Simulation summary

NaAuC2N2 (R-3) (at 5 GPa) was studied in r2SCAN+rVV10, where its average electron effective mass equals 0.10 m₀. S (P3121) was studied in DFT (PBE) (remark: doubtful), where its average electron effective mass equals 1.68 m₀. SnGeO4 (I-4) was studied in revPBE, where its average electron effective mass equals 0.63 m₀. Within DFT (PBE), C8 Si7 Sn1 (Pm) (+0.75% biaxial strain in the (001) plane) is found to have an average electron effective mass of 0.36 m₀. Mg2 O5 Zn3 (Cm) (-2.4% biaxial strain in the (001) plane) was studied in DFT (r2SCAN), where its average electron effective mass equals 0.28 m₀. Al2 As2 Ga1 P1 (Cm) (-1.5% biaxial strain in the (001) plane) was studied in DFT (r2SCAN), where its average electron effective mass equals 0.34 m₀. La1 Nb2 O8 Y1 (C2) was studied in DFT (PBEsol) (remark: doubtful), where its average electron effective mass equals 1.27 m₀. Within DFT (PBE), SnSiO4 (Cc) (-1.5% uniaxial strain along [100]) is found to have an average electron effective mass of 0.75 m₀. Within PBE+D3(BJ), WMo3S8 (Pmm2) (remark: doubtful) is found to have an average electron effective mass of 0.70 m₀. S3 Se3 Sn2 Ti1 (P3m1) (+2.4% biaxial strain in the (0001) plane) was studied in r2SCAN+rVV10 (remark: doubtful), where its average electron effective mass equals 0.44 m₀. Within DFT (PBE), F5 Li3 Na2 (I4/mmm) (+3% biaxial strain in the (001) plane, other dimensions held) is found to have an average electron effective mass of 0.76 m₀. Within DFT (r2SCAN), trinickel tellurate (R3) (-3% biaxial strain in the (0001) plane, other dimensions held) is found to have an average electron effective mass of 0.43 m₀. Mg1 Pb4 S3 Se2 (Cm) (+3% shear strain between [001] and [010]) was studied in DFT (r2SCAN), where its average electron effective mass equals 0.23 m₀. O6 Si2 Sn1 (C222) (on the lattice of GeSi2O6) was studied in optB88-vdW, where its average electron effective mass equals 0.64 m₀. Within rVV10, Ge2 In1 Sb1 Se5 (P3m1) (remark: doubtful) is found to have an average electron effective mass of 0.35 m₀. Within DFT (PBE), a nanosheet of S4 Sn1 Zr1 (-1% uniaxial strain in its plane, at right angles to a shortest lattice vector) is found to have an average electron effective mass of 0.37 m₀. Within optB88-vdW, H8 Mg2 Sn1 Sr1 (P-3m1) is found to have an average electron effective mass of 0.38 m₀. B4SbP3 (P-43m) (+3% biaxial strain in the (110) plane, other dimensions held) was studied in DFT (PBE), where its average electron effective mass equals 0.33 m₀. MgGeTi2O6 (R3) (+1.5% biaxial strain in the (11-20) plane) was studied in DFT (PBEsol) (remark: doubtful), where its average electron effective mass equals 1.87 m₀. Within r2SCAN+D3(BJ), S1 Se1 Sn1 (Cm) (+1% biaxial strain in the (001) plane) is found to have an average electron effective mass of 0.39 m₀. monoclinic wolframite scandium orthoniobate (+2% biaxial strain in the (001) plane) was studied in DFT (r2SCAN), where its average electron effective mass equals 1.71 m₀. Within r2SCAN+rVV10, Tl2FBr (P4/mmm) is found to have an average electron effective mass of 0.41 m₀. Within revTPSS, O6 Pb1 Sr1 Ti2 (P4/mmm) (+1.5% biaxial strain in the (001) plane, other dimensions held) (remark: doubtful: the result may have an error that comes from the set-up or the analysis) is found to have an average electron effective mass of 0.65 m₀. Ag5 Cl2 P1 S4 (Amm2) was studied in DFT (LDA), where its average electron effective mass equals 0.23 m₀. A nanosheet of O1 Sb2 Te2 (-0.75% biaxial strain in its plane) was studied in DFT (PBE), where its average electron effective mass equals 0.81 m₀. B2 N1 P1 (R3m) was studied in SCAN, where its average electron effective mass equals 0.40 m₀. Br2 Cs4 F3 Rb1 (P4/mmm) was studied in DFT (PBEsol), where its average electron effective mass equals 0.41 m₀. Within DFT (r2SCAN), Ba1 La1 Li1 O6 Te1 (F-43m) (at 8 GPa) (remark: doubtful) is found to have an average electron effective mass of 2.26 m₀. Al1 Ga1 S3 (Cc) (+1.5% biaxial strain in the (001) plane, other dimensions held) was studied in GLLB-SC, where its average electron effective mass equals 0.41 m₀. Within DFT (PBE), GeSiO4 (Fmmm) (at 12 GPa) is found to have an average electron effective mass of 0.57 m₀. Within DFT (PBE), Mg1 N4 Si2 Zn1 (Pc) (-1% biaxial strain in the (001) plane) is found to have an average electron effective mass of 0.35 m₀. Al1 Ga1 In1 O6 Y1 (R3) was studied in DFT (r2SCAN), where its average electron effective mass equals 0.36 m₀.